DFT results

[transition-state theory on r2SCAN+rVV10] amorphous HfO2 with 6.7 OH per nm², reaction O-H* + HfCl4 → O-HfCl3* + HCl at a full inhibitor layer of pivalic acid (bound by tBuCOOH + OH* → C5H9O2* + H2O; 3.3 per nm²), 1.19 nm² cell, gas at 10 Pa (remark: not checked against measurements; one patch of a glass that a learned potential made; the inhibitors move aside, over an unknown barrier; with estimated vibrations): −k_B d ln k_des/d(1/T) of the gaseous product at 250 °C = 0.72 eV, log10 A (s⁻¹) for desorption of the gaseous product at 250 °C = 14.2, log10 k in s⁻¹ for the product desorption step at 250 °C = 7.3